Fe2Co4TlGa (R-3m, rhombohedral); DFT (PBEsol); net magnetization 1.28 Bohr magnetons per atom
In2GaP3 (Imm2, orthorhombic); DFT (PBEsol); volume per atom 23.5 Å³/atom
InGa2AlO6 (R3); DFT (PBE); c13 99.88 GPa; c33 290.1 GPa; c44 70.33 GPa; Poisson's ratio (Voigt–Reuss–Hill average) 0.300; longitudinal wave speed cL in a polycrystal 7.030 km/s; polycrystalline shear wave velocity 3.756 km/s
CuGaCl4 (Cmmm), at 6 GPa; SCAN; theoretical direct band gap 0.651 eV